CaPdAlSi2 [I-4m2, tetragonal]; HSE12s (remark: without LO-TO splitting); highest Γ-point phonon frequency 453 cm^-1
ScTiAuGa [P4mm, tetragonal]; DFT (PBEsol); mean atomic volume 17 Å³/atom
ordered MoGe0.25Si1.75 [Pmm2, orthorhombic]; SevenNet-l3i5 (machine-learned potential); frequency of the lowest Γ-point optical mode (negative values denote imaginary frequencies) 134.6 cm^-1
Nb3W [Fm-3m]; hybrid DFT (HSE06); computed bandgap 0.0 eV